First-principles data

When VNi₂Zn₃ (P4/mmm) is calculated with HISS, the calculated energy band gap is 0.00 eV.
When a WRu₃Si₂(1 1 0) slab (P4/mmm) (8.1 Å thick film) is calculated with rev-vdW-DF2, the calculated energy band gap is 0.00 eV.
When a (10-10) film of Sc3IrGa2Al3 (about 12 Å thick (on the ordered crystal's own axes), with In for the outermost Ga) is calculated with HSE, the D(E) averaged from about 0.2 eV below to about 0.2 eV above EF is 0.507 states/eV per atom.
When a Mg₃WN₃(0 0 1) slab (Cmcm) (4.4 Å thick film) is calculated with GGA-PBEsol (remark: doubtful: the gap is so narrow that the bands may be crossed or inverted), the calculated energy band gap is 0.11 eV.
We ran MS1 on Mo substituting for Ta in MgTiTa (P4/nmm) (1 in 8) and found that its D(E) averaged from about 0.4 eV below to about 0.4 eV above EF is 0.919 states/eV per atom.
We ran HSE on a ScAu₂AgGa₂(11-20) slab (P-3m1) (8.9 Å thick film) and found that its D(E) averaged from about 0.2 eV below to about 0.2 eV above EF is 0.404 states/eV per atom.
When an ultrathin sheet of H₃OBr (R3m) (3-layer stack) is calculated with rVV10 (remark: doubtful), the EA is 3.83 eV.
We ran GGA-PBEsol on the (110) surface of ZrCuGa (F-43m) (10.5 Å film) and found that its work function φ is 4.01 eV.